{"compound": "tetragonal zirconia", "system": "+3% strain along [001], no Poisson relaxation", "experimental value": "ZrO2 (tetragonal, P42/nmc): smallest direct gap = 5.87 eV (film, nanostructure, 5 nm layers in Al2O3 nanolaminate, Al2O3 absorption subtracted, optical transmission and reflection)", "method": "GW (G0W0@PBE)", "calculated smallest direct gap [eV]": 5.728}
{"compound": "monoclinic ordered Zr0.5Ti0.5O2", "space_group": "Cm", "system": "-0.8% uniaxial strain parallel to [010]", "method": "DFT-PBEsol", "energy relative to the unstrained cell [meV/atom]": 0.561, "uniaxial stress, positive in tension [GPa]": -1.445}